{"compound": "thermal ALD of CoSi2 on Si-terminated CoSi2(111) from Co(EtCp)2, then SiH2I2", "system": "doses: 10 Pa for 2 s then 100 Pa for 10 s, with 5 s purges", "method": "a mean-field microkinetic model on r2SCAN+rVV10//rev-vdW-DF2 (worse than guessing on published processes)", "remark": "this model missed its lab check; growth from the precursor alone may be false; the model has no sink for the precursor's carbon, so any that stays limits growth; no growth of CoSi2, with solid C favoured; that may be false, as this functional puts deposition too far uphill; not yet steady", "net Co atom uptake per ALD cycle at 300 °C [atoms/nm²]": 0.00, "net Si atom uptake per ALD cycle at 300 °C [atoms/nm²]": 0.0051}
{"compound": "thermal ALD of CoSi on Co/Si-terminated CoSi(100) from Co(tmeda)Cl2, then SiH3N(CH3)2", "system": "doses: 10 Pa for 2 s then 100 Pa for 10 s, with 5 s purges, tmeda: tetramethylethylenediamine", "method": "a mean-field microkinetic model on RPBE//rev-vdW-DF2 (worse than guessing on published processes)", "remark": "this model missed its lab check; growth from the precursor alone may be false; the precursor already loosens a ligand as it lands; the model has no sink for the precursor's carbon, so any that stays limits growth; some by-products' volatility is assumed; no growth of CoSi, with solid C favoured; that may be false, as this functional puts deposition too far uphill", "net Co atom uptake per ALD cycle at 100 °C [atoms/nm²]": 0.033, "net Si atom uptake per ALD cycle at 100 °C [atoms/nm²]": 0.066}